Calculated properties

formula & space group & case & method & calculated band gap [eV] \\
\hline
Nb & - & (110) film, about 12 Å thick & DFT (PBE) & 0.00 \\
Hf₃S₄Se₂ & C2/m & nanosheet, 2 layers & PBE0@PBE & 2.17 \\
ordered Al₀.₇₅Ga₀.₂₅P & P4̄3m & - & GW (G₀W₀@PBE) & 2.20 \\
(101̄0)-oriented Zn₃SSe₂ surface & P6₃mc & 3.4 Å film & HSEsol & 3.33 \\